amorphous In-Ga-Zn-O (In:Ga:Zn = 1:4:1), Ga atom (bonded to 5 O; 2.83 Å from the defect) at an O vacancy holding one H (charge +1; as H on metal; the missing O was bonded to 3 Ga; nearest metals Ga at 1.8 Å, Ga at 2.3 Å, Ga at 2.8 Å, Ga at 3.0 Å and Ga at 3.1 Å)
functional: DFT (r2SCAN)
remark: such values missed their lab check; a learned potential made the glass
C_Q(⁷¹Ga): -15.1 MHz
electric field gradient asymmetry parameter: 0.54

Si-N bond breaking in silicon nitride (modeled by the cluster Si(NHSiH3)2(OH)-NHSiH3) by H2O with assistance from F⁻ in aqueous solution, microsolvated by 3 extra waters, 1 mol/L etchant, associative route
functional: LC-ωPBE-D3(BJ)/SMD//B3LYP-D4
remark: this method missed its lab check
Gibbs free energy of the product complex relative to the separated reactants at 25 °C: -10.2 kJ mol⁻¹